LAK ΔSCF on r2SCAN geometries gives a Ga atom (neighbours O at 1.85, 1.88, 1.95, 1.98 and 2.15 Å; nearest metal Zn at 3.03 Å) in low-density amorphous InGaZnO4 (5.24 g/cm³) (melt-quench model no. 2, without defects) (remark: not checked against measurements; a learned potential made the glass) a Ga 2p BE shift vs. mean Ga BE of the defect-free film of -0.15 eV.
optB88-vdW//r2SCAN+rVV10 predicts that butanethiol adsorbed on α-cristobalite SiO2(101) with 4.9 NH2 per nm² (1.63 nm² cell) (remark: not checked against measurements; the slab has a lower form; the surface is metastable, as it has a lower form) has an energy change on adsorption of the intact molecule (negative if bound) of -0.80 eV.